Computed values

* ordered Ga₀.₅Al₀.₅N (space group P3m1, no. 156): GLLB-SC calculated bandgap energy 4.58 eV